Calculated properties

Ba2ZnSi3 in Fmmm, neutral Si vacancy (site 2 of 2), 24-atom cell / HISS / electronic DOS in a window of about ±0.4 eV centered on the Fermi energy: 0.352 states/eV per atom
Pd7Sn in Fm-3m, In substituting for Sn, 1 in 4 / PBEsol / electronic DOS in a window of about ±0.4 eV centered on the Fermi energy: 1.135 states/eV per atom
Cu3Zn in I4/mmm / PBEsol / electronic DOS in a window of about ±0.4 eV centered on the Fermi energy: 0.286 states/eV per atom
Zr$_4$Ti$_7$VMo$_4$ in C2/m, far pair / r2SCAN+D3(BJ)-ATM+SOC (remark: doubtful: the cells may differ in a second way, such as a distortion that only some of them made, so their differences needn't come from the stated change) / electronic DOS in a window of about ±0.4 eV centered on the Fermi energy: 1.283 states/eV per atom
Cu$_3$AsTe$_4$ in Pmn2$_1$ / HSE06 / electronic DOS in a window of about ±0.4 eV centered on the Fermi energy: 0.134 states/eV per atom
VMoNi$_{12}$Ga$_2$ in I4/mmm / r2SCAN / electronic DOS in a window of about ±0.4 eV centered on the Fermi energy: 0.733 states/eV per atom
Ir$_5$Sn$_7$ in I4mm, cobalt atom occupying an iridium lattice site (Co$_{Ir}$) (9-fold site), 1 in 15 / r2SCAN / electronic DOS in a window of about ±0.4 eV centered on the Fermi energy: 0.357 states/eV per atom
Zr$_3$Rh$_2$AuAl$_3$ in P-62m, neutral nitrogen at an interstitial site (N$_{i}$), 27-atom cell / rMS-RPBEl (remark: doubtful: the average over energy may be far from the value at the Fermi level itself, and can even change the other way) / electronic DOS in a window of about ±0.4 eV centered on the Fermi energy: 0.407 states/eV per atom
Ba2NiO4 in I4/mmm, neutral Ba interstitial, 35-atom cell / r2SCAN+rVV10 / electronic DOS in a window of about ±0.4 eV centered on the Fermi energy: 0.432 states/eV per atom
Zr$_3$Ti$_2$Pt$_3$ in P6$_3$/mcm, neutral native zirconium interstitial (Zr$_{i}$), 32-atom cell / r2SCAN / electronic DOS in a window of about ±0.4 eV centered on the Fermi energy: 0.946 states/eV per atom
Hf2RuSi2 in P4/mbm / LAK / electronic DOS in a window of about ±0.4 eV centered on the Fermi energy: 0.365 states/eV per atom
LiNi2P2 in I4/mmm / PBEsol / electronic DOS in a window of about ±0.4 eV centered on the Fermi energy: 0.501 states/eV per atom
Fe3PtNi3 in I4mm, Pd substituting for Ni (next to 8 Fe and 4 Ni), 1 in 15 / GAM / electronic DOS in a window of about ±0.4 eV centered on the Fermi energy: 0.988 states/eV per atom / spin polarization around the Fermi energy: -65.91 % / total magnetization of the cell: 54.11 Bohr magnetons / max. atomic spin moment m$_s$: 2.969 Bohr magnetons
Ti$_8$GaC$_4$ in I4/m, neutral oxygen at an interstitial site (O$_{i}$), 26-atom cell / HISS / electronic DOS in a window of about ±0.4 eV centered on the Fermi energy: 0.342 states/eV per atom
SrAg4Zn in P3m1, Ca substituting for Sr, 1 in 9 / PBEsol / electronic DOS in a window of about ±0.4 eV centered on the Fermi energy: 0.402 states/eV per atom
YRu$_6$P$_4$ in P-6m2, neutral missing phosphorus atom (v$_{P}$) (6-fold site), 33-atom cell / MS-PBEl (remark: doubtful: the average over energy may be far from the value at the Fermi level itself, and can even change the other way) / electronic DOS in a window of about ±0.4 eV centered on the Fermi energy: 0.541 states/eV per atom
CrPd$_4$ in I4/m / r2SCAN+SOC (remark: not the ground state) / electronic DOS in a window of about ±0.4 eV centered on the Fermi energy: 1.121 states/eV per atom / max. atomic spin moment m$_s$: 3.508 Bohr magnetons / largest orbital moment magnitude on any atom: 0.032 Bohr magnetons
HfZrB4 in P6/mmm, Ti substituting for Zr, 1 in 4 / rev-vdW-DF2 / electronic DOS in a window of about ±0.4 eV centered on the Fermi energy: 0.105 states/eV per atom
YAg4Al8 in C2/m / vdW-DF3-opt1 / electronic DOS in a window of about ±0.4 eV centered on the Fermi energy: 0.308 states/eV per atom
zirconium monosulfide in P4/nmm / TPSS / electronic DOS in a window of about ±0.4 eV centered on the Fermi energy: 0.585 states/eV per atom
Ti$_3$Co$_3$Ge$_2$Si in P-62m / PBEsol / electronic DOS in a window of about ±0.4 eV centered on the Fermi energy: 0.797 states/eV per atom / spin polarization around the Fermi energy: 1.65 % / max. atomic spin moment m$_s$: 0.090 Bohr magnetons
Co$_4$LiZnGe$_2$ in P4/mmm / PBEsol / electronic DOS in a window of about ±0.4 eV centered on the Fermi energy: 0.533 states/eV per atom / ΔE$_{mix}$ vs. P4/mmm Co$_2$ZnGe and P4/mmm Co$_2$LiGe: -47.37 meV/atom
Ta$_2$Nb$_5$Rh in I4/mmm, neutral missing rhodium atom (v$_{Rh}$), 32-atom cell / PBEsol / electronic DOS in a window of about ±0.4 eV centered on the Fermi energy: 0.924 states/eV per atom
LaCuIn in P31m, magnesium atom occupying an indium lattice site (Mg$_{In}$), 1 in 9 / HSE12s / electronic DOS in a window of about ±0.4 eV centered on the Fermi energy: 0.612 states/eV per atom